Computed values

[DFT (PBEsol)] Sn4GeS4Se (space group Cm): lattice constant a = 6.968 Å, lattice constant b = 4.036 Å, lattice constant c = 16.75 Å
[HSE06 hybrid DFT] sodium indium chloride Na3InCl6 (space group R3, #146), neutral In antisite on the Na site (site 3 of 3), 30-atom cell: calculated widest gap near the Fermi level = 3.309 eV, calculated gap between filled and empty levels = 3.309 eV
[PET-OMat-S (machine-learned potential)] lanthanum iridium copper silicide La2Ir4CuSi3 (space group P-4m2, #115), neutral Si vacancy defect (4-fold site), 30-atom cell, from the pure elements: formation energy = 2.16 eV
[HSE06 hybrid DFT] magnesium zirconium nitride MgZrN2 (space group I41/amd, #141), (101) surface, 8.0 Å film: surface energy = 1.59 J/m2
[LAK] AlZnSbTe(11-20) (space group R3m, #160), 6.5 Å film: electron affinity = 4.35 eV
[r2SCAN meta-GGA] calcium lanthanum telluride CaLa4Te5 (space group I4/mmm, #139), (100) surface, 9.0 Å film: work function = 2.74 eV
[r2SCAN meta-GGA] MgZr3Ti2 (space group P4/mmm), neutral Zr-on-Mg antisite, 24-atom cell: density of states within about 0.4 eV of the Fermi level = 1.191 states/eV per atom
[TPSS] CdSn2As2 (space group R-3m), Mg substituting for Cd, 14.3% Mg: density of states within about 0.4 eV of the Fermi level = 0.310 states/eV per atom
[mBJ] ZrSHCl (space group R3m), neutral Zr vacancy, 28-atom cell: net spin moment of the cell = 0.000 μB, largest spin moment on one atom = 0.000 μB
[HSE06 hybrid DFT] Hf3PTe3 (space group P21/m, #11), I atom occupying a Te lattice site (4-fold site), 1 in 12: substitution energy = 0.43 eV
[DFT (PBEsol)] YScAs2O8 (space group I-4m2), neutral O vacancy (site 2 of 2), 48-atom cell, from the pure elements: formation energy = 2.47 eV
[DFT (PBEsol)] Co, (0001) film, about 15 Å thick, with Fe for the outermost Co: work function = 4.36 eV